α-cristobalite SiO2(101) with 2.4 OSiMe3 and 2.4 OH per nm², band of the antisymmetric Si-O stretch of O bonded to two Si (the higher in wavenumber of 2 such; one mode per cell), 1.6 nm² cell | rev-vdW-DF2 (remark: such values missed their lab check in r2SCAN+rVV10; one of several forms of this termination) | harmonic frequency 1089 1/cm
otherwise H-covered Si(001)-2×1, with its top layer of Ge, band of the antisymmetric B-H stretch of BH2 bonded to two Ge (one mode per cell) at the reacting site after the step B2H6(g) → BH3* + BH3(g) (at the two atoms of one dimer (bare Ge and bare Ge)), 2.4 nm² per periodic cell | rev-vdW-DF2 (remark: the product may have lower forms) | harmonic frequency 2573 1/cm
β-Si3N4, Vac_N-C_N complex, charge 0, Cs symmetry, local vibrational mode: the only one, mainly a stretch of Si-C | PBEsol at r²SCAN's lattice | harmonic vibrational frequency 1181 1/cm
amorphous HfO2 with 6.7 F atoms/nm², band of the skeletal bend at Hf bonded to five F and O (mixed with the skeletal bend at Hf bonded to two F and four O; 2 modes per cell), 1.2 nm² per periodic cell | r²SCAN+rVV10 (remark: such values missed their lab check in r2SCAN+rVV10; one small patch, and a learned potential made the glass; less sure, as it couples to atoms that were held) | intensity-weighted band center in the harmonic approximation 499 1/cm
α-Al2O3 in R-3c, H_i-C_O complex, charge +3, C1 symmetry, local vibrational mode: the 3rd highest of 4, a bend or wag of H across its bond to C | HSE06 at r²SCAN's lattice | harmonic vibrational frequency 1284 1/cm
4H-SiC in P63mc, interstitial H next to interstitial O, 4H polytype, charge -1, Cs symmetry, local vibrational mode: the 2nd highest of 4 | PBEsol at r²SCAN's lattice (remark: the structure may be metastable in r2SCAN) | harmonic vibrational frequency 1407 1/cm